DFT results

formula; space group; system; functional; remark; result
CdS; P63mc; (0001) lamella of four cubic-stacked layers, both boundaries taken together; HSE06 on r²SCAN geometries; not checked against measurements; fault energy 24.0 mJ/m²
adsorption system SiHOC(CH3)(CHC(CH3)(O)) on ruthenium (10-11); -; -; r²SCAN+rVV10//rev-vdW-DF2; "the same calculation in rev-vdW-DF2 missed its lab check; some starts fell apart, so it may be short-lived"; formation energy (against CH4(g), H2O(g), SiH4(g) and H2(g)) 1.79 eV
hydroxylated rutile SnO2(110), with 4.7 terminal OH and 4.7 bridging OH per nm²; -; reaction O-H* + SiMe3(NMe2) → O-SiMe3* + HNMe2 (SiMe3(NMe2) = (dimethylamino)trimethylsilane), 1.29 nm² cell; r²SCAN+rVV10; sensitive to the slab's thickness; length of the new Si-O bond in the product 1.70 Å
a-InGaZnO (In:Ga:Zn = 1:4:1); -; "In atom (bonded to 5 O; 3.87 Å from the defect) at an O vacancy (charge 0; the missing O was bonded to 3 Ga; nearest metals Ga at 1.5 Å, Ga at 1.7 Å, Ga at 2.3 Å, Ga at 3.1 Å and Zn at 3.1 Å)"; LAK on r²SCAN geometries; "such values missed their lab check, which had only other elements; a learned potential made the glass"; quadrupole coupling C_Q of ¹¹⁵In -94 MHz
hydroxylated wurtzite ZnO(10-10), with 3.0 terminal OH, 3.0 bridging OH and 3.0 H2O per nm²; -; "band of the bend of OH bonded to three Zn (the higher in wavenumber of 2 such; 4 modes per cell), 1.3 nm² cell"; r²SCAN+rVV10; such values missed their lab check in r2SCAN+rVV10; "harmonic wavenumber of the band's lowest mode 1076 cm-1; harmonic wavenumber of the band's highest mode 1087 cm-1"
C; Fd-3m; Mg on C's site, in its lowest form at each charge; DD-r²SCAN; -; "relaxation volume (charge -1, Fermi level at the valence band top) 10.9 Å³; relaxation volume (charge -1, Fermi level at the conduction band bottom) 10.0 Å³; slope of the formation energy with tensile biaxial strain in the (001) plane (charge -1, Fermi level at the valence band top) -568 meV/%; slope of the formation energy with tensile strain under uniaxial stress along [110] (charge -1, Fermi level at the valence band top, minimum over orientations) -308 meV/%; slope of the formation energy with tensile strain under uniaxial stress along [110] (charge -1, Fermi level at the valence band top, maximum over orientations) -254 meV/%"
H at the coincidence interface of Cu(111) with Ta-terminated WC-type TaN(0001); -; one solute atom per 0.66 nm², matched at 4:3 surface cells, rotated by 30°, TaN strained by -0.6% and -0.6%; PBEsol; "the same calculation in r2SCAN missed its lab check; an idealized interface, with no sites tried inside the TaN; the conductor would break within itself first"; Rice-Wang change in the work of separation per solute atom (negative if embrittling) (solute on the Cu fracture surface) -0.12 eV
Al2Au; Fm-3m; cleavage along the (100) plane, fluorite, interlayer spacing at the cut 1.50 Å, complementary Al and Au terminations; RPBE on rescaled r²SCAN geometries; not checked against measurements; "relaxed work of separation (both faces together, in the 1×1 cell) 2.57 J/m²; rigid work of separation (both faces together, unrelaxed) 2.63 J/m²; peak traction (in rigid separation, estimated at r2SCAN's peak opening) 16.8 GPa"